Simulation summary

Au5Cu4, (001) film, about 7 Å thick, with Ag for the outermost Au
functional: r²SCAN
calculated Eg: 0.0 eV

Ag3Sc2AlO6 (C2/m, #12)
functional: GGA-PBEsol
extinction coefficient κ (λ = 193 nm): 0.946
long-wavelength refractive index n∞ averaged over polarisation directions: 2.475

Au8Al (C2/m, #12)
functional: r²SCAN
density of electronic states g(E) within roughly 0.4 eV on either side of the Fermi level: 0.294 states/eV per atom

(001) NiSeS surface (P213, #198), 8.5-Å-thick slab
functional: LDA
remark: doubtful: it includes the strain energy of another functional's geometry
surface energy per unit area: 0.7 J/m2

Ca5MgS6 (C2/m, #12), In-on-Ca substitution (site 1 of 3), 5% In-doped
functional: r²SCAN
calculated maximum gap around the Fermi energy: 1.794 eV
calculated occupied-unoccupied gap: 0.415 eV

MgHf2Ir3 (P4/mmm), (101) surface, 9.0 Å film
functional: LDA
density of electronic states g(E) within roughly 0.2 eV on either side of the Fermi level: 0.528 states/eV per atom

RbZnP (P-6m2)
functional: r2SCAN+D3(BJ)
formation energy from the elements: -0.6 eV per atom

Sr3RuFe2O9 (P-3m1, #164)
functional: HSE
remark: doubtful
highest spin magnetic moment among all atomic sites: 3.968 μB